First-principles data

compound	symmetry	case	functional	result
Pb3ZnS4	P4/mmm	-	MS-B86bl	directionally averaged hole effective mass (harmonic mean) 0.162 m0
cubic Cs₂PbHgCl₆	#225	-	HSE	ΔHf -1.44 eV atom⁻¹
tetragonal Tl₂CuCl₂Br₂	#139	-	OFR2	density of states within about 0.2 eV of the Fermi energy 0.491 states/eV per atom
Y4SeS4	C2/m	on the lattice of Sc4SeS4	GGA-PBEsol	calculated band gap Eg 0.00 eV
tetragonal Mn₃Si₄	#139	no spin	GGA-PBEsol	cell length a 2.873 angstrom; unit-cell edge length c 18.41 angstrom; crystal density 6.058 g/cm3; average nearest-neighbor distance ⟨dNN⟩ 2.362 angstrom
tetragonal Ti₂MnFeIr₂Al₂	#115	-	PET-OMat-S (machine-learned potential)	V/N 13.5 A^3/atom
rhombohedral Mn₄C₃O	#166	-	MACE-MPA-0 (machine-learned potential)	stiffness matrix element C44 56.91 GPa; VRH Poisson's ratio 0.230; vL (polycrystal) 5.477 km s⁻¹; vt (polycrystal) 3.245 km s⁻¹; θD from elastic constants 507.1 K
orthorhombic strontium stannate	#74	+1% biaxial strain in the (100) plane	r²SCAN	conduction-band effective mass 0.33 m0